Calculated properties

Task: estimate the HSE06 result for monoclinic Ca2La4CoNi3 (Cm, #8) (-2% biaxial strain in the (001) plane).
Answer: mean density of states in a window of roughly ±0.2 eV centred on E_F 0.661 states/eV per atom, energy relative to the unstrained structure 5.932 meV atom⁻¹ and avg. in-plane stress (+ = tension) -1.765 GPa

Q: What does HSE06 give for Pd3Cd (Pm-3m) (remark: doubtful)?
A: The Fermi-surface average of v_F is 4.205 10⁵ m/s.

Q: What does r2SCAN give for tetragonal PtS (P42/m, #84) (-1.5% biaxial strain in the (001) plane) (remark: without LO-TO splitting)?
A: The highest Γ-point phonon frequency is 445 cm^-1.

Task: estimate the r2SCAN result for NaYRuH6 (F-43m) (-2.4% biaxial strain in the (111) plane, other dimensions held).
Answer: theoretical lowest direct band-gap energy E_dir 3.023 eV

Task: estimate the r2SCAN result for Ga2Al4InP7 (Cm).
Answer: mean atomic volume 21.1 Å3/atom

Task: estimate the r2SCAN result for trigonal Cd6Te5Se (P31m, #157).
Answer: mean atomic volume 34.1 Å3/atom

Q: What does HSE06 give for monoclinic Pb2Sn2Se2STe (Cm, #8)?
A: The unit cell dimension a is 14.43 Å, the b-axis length is 4.324 Å, the cell length c is 7.613 Å, the mass per unit volume is 6.898 g/cm^3, the average nearest-neighbor distance is 2.901 Å and the angle between the a and c axes of the conventional cell is 100.7 deg.

Q: What does SCAN+rVV10 give for monoclinic Mg2BeHgZn2Te6 (C2, #5)?
A: The CBM effective mass is 0.15 m_0.

Q: What does HSE06 give for trigonal Mg4CdZnO6 (P-3m1, #164) (-2.4% uniaxial strain along [0001])?
A: The theoretical energy band gap is 4.03 eV.

Task: estimate the PBEsol result for monoclinic AlGa3GeO8 (Cm, #8).
Answer: mean atomic volume 10.6 Å3/atom

Task: estimate the r2SCAN+D3(BJ) result for trigonal TiN2O6F2 (P-3, #147).
Answer: heat of formation -0.90 eV per atom

Task: estimate the r2SCAN+D3(BJ) result for Y4O4IBr3 (Cm).
Answer: hole effective mass (harmonic mean over directions) 0.768 m_0, highest Gamma-point phonon wavenumber of the calculated cell 522.2 cm^-1 and mixing enthalpy with respect to R-3m YOBr and R-3m YOI 0.253 meV atom⁻¹